compound, symmetry, case, functional, remark, surface energy [J/m²]
Mg4Rh2PtAu, R-3m, "(10-10) face, 3.8-Å-thick slab", r2SCAN+SOC, doubtful: it includes the strain energy of another functional's geometry, 1.65
YSc4N5, I4/m, "(100) face, 14.4-Å-thick slab", MS2, doubtful: it includes the strain energy of another functional's geometry, 1.81
Cs2SnBrI3, Immm, "(100) face, 11.5-Å-thick slab", r²SCAN, "doubtful: the k-mesh, or the interpolation on it, may be too coarse", 0.08
CaAgGe2, Pnma, "(110) face, 9.2-Å-thick slab", HSE, doubtful: it includes the strain energy of another functional's geometry, 0.83
Ag2SnS2Se, Cmc2_1, "(100) face, 18.3-Å-thick slab", r²SCAN, -, 0.19
V3Rh2Pt, P4/mmm, "(110) surface, 7.6 Å film", r2SCAN+rVV10+SOC, -, 3.18
CaMg2S3, Immm, "(010) face, 10.8-Å-thick slab", HISS, doubtful: it includes the strain energy of another functional's geometry, 0.41
Hf3Nb2C3N2, I4/mmm, "(001) face, 11.3-Å-thick slab", DFT-LDA, doubtful: it includes the strain energy of another functional's geometry, 2.49
Zr6SnBi2, P-62m, "(10-10) face, 6.7-Å-thick slab", AM05, doubtful: it includes the strain energy of another functional's geometry, 1.46
CdZn2STe2, I-4m2, "(100) face, 4.2-Å-thick slab", GGA-PBEsol, -, 0.26
BaIrNiAs2, I-4m2, "(100) face, 8.0-Å-thick slab", rev-vdW-DF2, doubtful: it includes the strain energy of another functional's geometry, 0.79
Ca3Mg4Y2, P-3m1, "(0001) face, 10.2-Å-thick slab", r²SCAN, -, 0.54
Sc4NS, C2/m, "(010) surface, 5.0 Å film", HSE, doubtful: it includes the strain energy of another functional's geometry, 1.54
CaMgGa2, Fm-3m, "(110) surface, 12.2 Å film", DFT-LDA, doubtful: it includes the strain energy of another functional's geometry, 0.84
CoAl, P3m1, "(11-20) surface, 8.0 Å film", r²SCAN, -, 1.66
ScRh6Ga5, Cmmm, "(010) face, 6.4-Å-thick slab", MS0, doubtful: it includes the strain energy of another functional's geometry, 1.72
IrPt2, P-3m1, "(10-10) face, 16.7-Å-thick slab", r2SCAN+SOC, -, 2.05
Hf4AuGeN2, P-6m2, "(11-20) surface, 4.8 Å film", DFT-LDA, doubtful: it includes the strain energy of another functional's geometry, 2.30
GaAlNAs, P222_1, "(110) face, 3.6-Å-thick slab", r²SCAN, -, 0.21
La8Zn, I4/mmm, "(110) face, 15.1-Å-thick slab", HSE, doubtful: it includes the strain energy of another functional's geometry, 0.72
Ti2Nb3N5, I4/mmm, "(110) face, 6.5-Å-thick slab", BEEF-vdW, doubtful: it includes the strain energy of another functional's geometry, 1.35
ordered Hg0.5Zn0.5O, R-3m, "(10-10) face, 3.7-Å-thick slab", r²SCAN, -, 1.19
Th2N2Se, P-3m1, "(11-20) face, 8.0-Å-thick slab", HSE, -, 1.15
WNi3Zn2, P4/mmm, "(110) face, 5.6-Å-thick slab", r2SCAN-L, doubtful: it includes the strain energy of another functional's geometry, 2.13
KBiTe2, R-3m, "(10-10) face, 7.8-Å-thick slab", PET-OMat-S (machine-learned potential), -, 0.30
Cu2HgGeS2Te2, Fmm2, "(110) face, 11.6-Å-thick slab", HSE, doubtful: it includes the strain energy of another functional's geometry, 0.27
Ni2AlP, P2_1/c, "(010) face, 13.6-Å-thick slab", HISS, doubtful: it includes the strain energy of another functional's geometry, 1.66
AgZn4, I4/m, "(110) face, 4.3-Å-thick slab", HSE, doubtful: it includes the strain energy of another functional's geometry, 0.97
Sr2NiCu, P6_3/mmc, "(10-10) face, 10.8-Å-thick slab", GGA-PBEsol, -, 0.84
Ca2Cu3, P-3m1, "(11-20) face, 8.2-Å-thick slab", HSE, doubtful: it includes the strain energy of another functional's geometry, 0.78
SrAg2Zn, R3m, "(11-20) face, 6.8-Å-thick slab", r2SCAN+rVV10, "doubtful: the cells may differ in a second way, such as a distortion that only some of them made, so their differences needn't come from the stated change", 0.89
CaLa4Zn5, P4/mmm, "(101) surface, 10.8 Å film", BLYP, doubtful: it includes the strain energy of another functional's geometry, 0.91